DFT results

We ran r2SCAN on CsBa3Nb4O13 (P4/mmm) and found that its area-weighted mean surface energy from the Wulff construction is 0.49 J/m2, its relative area of the most exposed facet family in the Wulff construction is 66 %, its Wulff shape flatness is 3.82, its degree of elongation of the equilibrium particle shape is 1 and its E_f of a 5 nm nanoparticle is -2.992 eV per atom. When dihafnium sulfide (P6₃/mmc, no. 194) (face: (0 0 1)) is calculated with r2SCAN, the area-weighted mean surface energy from the Wulff construction is 1.77 J/m2, the relative area of the most exposed facet family in the Wulff construction is 35 %, the Wulff shape flatness is 1.17, the degree of elongation of the equilibrium particle shape is 1, the equilibrium crystal shape (ECS) sphericity Ψ is 0.93 and the E_f of a 5 nm nanoparticle is -0.895 eV per atom. When SnZrO₄ (P2/c, no. 13) is calculated with r2SCAN, the area-weighted mean surface energy from the Wulff construction is 1.39 J/m2, the relative area of the most exposed facet family in the Wulff construction is 31 %, the Wulff shape flatness is 1.07, the degree of elongation of the equilibrium particle shape is 1.06, the equilibrium crystal shape (ECS) sphericity Ψ is 0.93 and the E_f of a 5 nm nanoparticle is -2.629 eV per atom. We ran PBEsol on SnIrTi₂ (I4/mmm, no. 139) and found that its area-weighted mean surface energy from the Wulff construction is 1.27 J/m2, its relative area of the most exposed facet family in the Wulff construction is 43 %, its Wulff shape flatness is 1.84, its degree of elongation of the equilibrium particle shape is 1, its equilibrium crystal shape (ECS) sphericity Ψ is 0.87 and its E_f of a 5 nm nanoparticle is -0.377 eV per atom. When scandium(III) sulfide (Fddd, no. 70) is calculated with r2SCAN, the area-weighted mean surface energy from the Wulff construction is 0.57 J/m2, the relative area of the most exposed facet family in the Wulff construction is 51 %, the Wulff shape flatness is 1.12, the degree of elongation of the equilibrium particle shape is 1.06, the equilibrium crystal shape (ECS) sphericity Ψ is 0.83 and the E_f of a 5 nm nanoparticle is -2.089 eV per atom. We ran r2SCAN on Zr₂CO (Fd3̄m, no. 227) and found that its area-weighted mean surface energy from the Wulff construction is 1.86 J/m2, its relative area of the most exposed facet family in the Wulff construction is 52 %, its Wulff shape flatness is 1, its degree of elongation of the equilibrium particle shape is 1, its equilibrium crystal shape (ECS) sphericity Ψ is 0.93 and its E_f of a 5 nm nanoparticle is -1.781 eV per atom. We ran r2SCAN on Mn2Fe2BSbAs (P4/m) and found that its area-weighted mean surface energy from the Wulff construction is 0.81 J/m2, its relative area of the most exposed facet family in the Wulff construction is 71 %, its Wulff shape flatness is 1, its degree of elongation of the equilibrium particle shape is 1.67, its equilibrium crystal shape (ECS) sphericity Ψ is 0.84 and its E_f of a 5 nm nanoparticle is -0.064 eV per atom. When Ga₃Tl₃SiSe₈ (P4̄2c, no. 112) is calculated with r2SCAN+rVV10, the area-weighted mean surface energy from the Wulff construction is 0.36 J/m2, the relative area of the most exposed facet family in the Wulff construction is 34 %, the Wulff shape flatness is 1, the degree of elongation of the equilibrium particle shape is 2.34, the equilibrium crystal shape (ECS) sphericity Ψ is 0.87 and the E_f of a 5 nm nanoparticle is -0.566 eV per atom.